First-principles data

Au2InSn, film, in (100) orientation,, thickness ≈ 8 Å, indexed as {11-20} in the underlying hexagonal cell, Ag substituted for the outermost In
functional: PBEsol
density of states within about 0.2 eV of the Fermi energy: 0.376 states/eV per atom

tetragonal AlCu2Ni (No. 139), Ge atom occupying an Al lattice site, dopant: Ge, 20%
functional: OFR2
density of states within about 0.4 eV of the Fermi energy: 0.427 states/eV per atom

hcp Ni (P63/mmc), Sn substituting for Ni, 1 in 36
functional: r²SCAN
energy of substitution: 0.16 eV

TiCr2 (Fd-3m), Lu substituting for Ti, 1 in 8
functional: MS1
density of states within about 0.4 eV of the Fermi energy: 0.734 states/eV per atom

cubic MgPdRhZn (No. 216)
functional: vdW-DF-C09
density of states within about 0.2 eV of the Fermi energy: 0.293 states/eV per atom
⟨v_F⟩: 6.807 10⁵ m/s

monoclinic CuGa4Rh3 (No. 12), Ir atom occupying a Rh lattice site (12-fold site), 1 out of 12
functional: r²SCAN
a: 5.712 Å
cell parameter along the b axis: 5.708 Å
cell parameter along the c axis: 7.270 Å
average bond length at the dopant site (12 nearest neighbors): 2.703 Å
relative change in volume per atom: 0.163 %

trigonal Mo2Nb2S3Se5 (No. 156), Ta atom occupying a Nb lattice site (site 2 of 2), 1 out of 6
functional: HSE06
density of states within about 0.4 eV of the Fermi energy: 0.365 states/eV per atom

CaMn2SnO6 (R3), Ga substituting for Sn, 1 in 4
functional: r2SCAN+rVV10
energy of substitution: -0.20 eV

monoclinic Al3Ga2PSb4 (No. 8)
functional: r²SCAN
m_e*: 0.21 m_0

delta′-niobium mononitride (No. 194), Ba atom occupying a Nb lattice site, 1 out of 24
functional: MACE-MPA-0 (machine-learned potential)
energy of substitution: 4.93 eV

(0 1 0) orthorhombic AsBaCaCdP surface (No. 36), 8.6 Å thick layer
functional: vdW-DF
remark: doubtful: it includes the strain energy of another functional's geometry
surface energy: 0.81 J/m²

tetragonal NiV8 (No. 139), neutral vanadium vacancy (8-fold site), supercell size: 27 atoms
functional: r²SCAN
largest atomic shift in the host crystal: 0.140 Å